compound & system & theory & remark & result \\
\hline
Si:Ga (Fd-3m, [Ga] = 7.7×10²⁰ cm⁻³, 1.56% of Si sites) & neutral dopants in a periodic supercell, undoped r2SCAN lattice parameters, without SOC & DFT-r2SCAN & not checked against measurements & penetration of the Fermi level into the valence band 0.246 eV; E$_{CBM}$ − E$_F$ 0.955 eV \\
3C polytype of SiC (F-43m) with boron substituting for 6.25% of the carbon at a dopant density of 3.0×10²¹ cm⁻³ & neutral dopants in a periodic supercell, undoped r2SCAN lattice parameters, without SOC & HSE06 on r2SCAN geometries & not checked against measurements; the Fermi level is uncertain & penetration of the Fermi level into the valence band 0.212 eV; E$_{CBM}$ − E$_F$ 1.999 eV \\
3C-SiC (F-43m) at a substitutional Ga doping level of 4.5×10²⁰/cm³ (0.926% of Si sites) & neutral dopants in a periodic supercell, undoped r2SCAN lattice parameters, without SOC & TASK on r2SCAN geometries & not checked against measurements & ε$_v$ − ε$_F$ for the undoped host with a jellium background at matched hole concentration 0.068 eV \\
Si (Fd-3m) with Al on 0.463% of the Si sites (2.3×10²⁰ cm⁻³) & periodic array of neutral dopants, at the undoped r2SCAN lattice, no spin-orbit coupling & DFT-r2SCAN & not checked against measurements & ε$_v$ − ε$_F$ for the undoped host with a jellium background at matched hole concentration 0.118 eV \\
P63mc 4H-SiC with 1.56% substitution of Si by Ga (7.6×10²⁰ cm⁻³) & neutral impurity under periodic boundary conditions, hexagonal-layer site surrounded by 4 C, site-symmetry group 3m, cell held at the undoped r2SCAN lattice, without spin-orbit coupling & HSE06 on r2SCAN geometries & not checked against measurements; another form is close in energy, and other methods may prefer it & ε$_v$ − ε$_F$ for the undoped host with a jellium background at matched hole concentration 0.149 eV \\
bulk SiGe (F-43m) in which 3.12% of the silicon sites are occupied by indium (impurity density 7.3×10²⁰ cm⁻³) & ordered alloy, neutral dopants in a periodic supercell, undoped r2SCAN lattice parameters, without SOC & HSE06 on r2SCAN geometries & not checked against measurements & penetration of the Fermi level into the valence band 0.270 eV; E$_{CBM}$ − E$_F$ 1.220 eV \\
Ge (Fd-3m) with B on 3.12% of the Ge sites (1.4×10²¹ cm⁻³) & periodic array of neutral dopants, at the undoped r2SCAN lattice, no spin-orbit coupling, conduction band edge taken at L & HSE06 on r2SCAN geometries & not checked against measurements & penetration of the Fermi level into the valence band 0.482 eV; E$_{CBM}$ − E$_F$ 1.126 eV \\
SiGe (F-43m) with Ga on 0.926% of the Ge sites (2.2×10²⁰ cm⁻³) & ordered alloy, periodic array of neutral dopants, at the undoped r2SCAN lattice, no spin-orbit coupling & TASK on r2SCAN geometries & not checked against measurements & penetration of the Fermi level into the valence band 0.149 eV; E$_{CBM}$ − E$_F$ 1.228 eV \\
Si3Ge (P-4m2) with Al on 2.08% of the Si sites (7.5×10²⁰ cm⁻³) & ordered alloy, periodic array of neutral dopants, site beside 2 Si and 2 Ge, at the undoped r2SCAN lattice, site symmetry mm2, no spin-orbit coupling & HSE06 on r2SCAN geometries & not checked against measurements; another form is close in energy, and other methods may prefer it & rigid-band E$_V$ − E$_F$ of the undoped host at the same hole density 0.277 eV; DOS at the Fermi level in the rigid-band approximation (undoped host, same hole density) 4.4e+21 per eV per cm³ \\
bulk GaAs (F-43m) in which 3.7% of the arsenic sites are occupied by germanium (impurity density 8.1×10²⁰ cm⁻³) & neutral dopants in a periodic supercell, undoped r2SCAN lattice parameters, without SOC & DFT-r2SCAN & not checked against measurements & penetration of the Fermi level into the valence band 0.250 eV; E$_{CBM}$ − E$_F$ 1.093 eV \\
Si3Ge (P-4m2) with Ga on 12.5% of the Ge sites (1.5×10²¹ cm⁻³) & ordered alloy, periodic array of neutral dopants, at the undoped r2SCAN lattice, no spin-orbit coupling & TASK on r2SCAN geometries & not checked against measurements & penetration of the Fermi level into the valence band 0.457 eV; E$_{CBM}$ − E$_F$ 1.141 eV \\
P-substituted 2H-WS$_2$ (P63/mmc, 1.56% of S replaced, N_P = 5.7×10²⁰ cm⁻³) & layered bulk, neutral dopants in a periodic supercell, undoped r2SCAN+rVV10 lattice parameters, without SOC & HSE06 on r2SCAN+rVV10 geometries & not checked against measurements & ε$_v$ − ε$_F$ for the undoped host with a jellium background at matched hole concentration 0.395 eV \\
InAs (F-43m) with Zn on 6.25% of the In sites (1.1×10²¹ cm⁻³) & periodic array of neutral dopants, at the undoped r2SCAN+rVV10 lattice, no spin-orbit coupling & HSE06 on r2SCAN geometries & not checked against measurements & penetration of the Fermi level into the valence band 0.291 eV; E$_{CBM}$ − E$_F$ 0.659 eV \\
bulk InP (F-43m) in which 3.12% of the indium sites are occupied by cadmium (impurity density 6.1×10²⁰ cm⁻³) & periodic impurity array (q = 0), undoped r2SCAN+rVV10 latt. params., w/o SOC & TASK on r2SCAN geometries & not checked against measurements & rigid-band E$_V$ − E$_F$ of the undoped host at the same hole density 0.183 eV; DOS at the Fermi level in the rigid-band approximation (undoped host, same hole density) 5.1e+21 per eV per cm³ \\
bulk SiGe (F-43m) in which 3.7% of the germanium sites are occupied by aluminum (impurity density 8.7×10²⁰ cm⁻³) & ordered alloy, neutral dopants in a periodic supercell, undoped r2SCAN lattice parameters, without SOC & TASK on r2SCAN geometries & not checked against measurements & rigid-band E$_V$ − E$_F$ of the undoped host at the same hole density 0.364 eV; DOS at the Fermi level in the rigid-band approximation (undoped host, same hole density) 3.9e+21 per eV per cm³ \\
Si$_3$Ge:In (P-4m2, [In] = 3.8×10²⁰ cm⁻³, 1.04% of Si sites) & ordered alloy, periodic array of neutral dopants, site beside 2 Si and 2 Ge, at the undoped r2SCAN lattice, site symmetry mm2, no spin-orbit coupling & LAK on r2SCAN geometries & not checked against measurements; another form is close in energy, and other methods may prefer it & penetration of the Fermi level into the valence band 0.153 eV; E$_{CBM}$ − E$_F$ 0.957 eV \\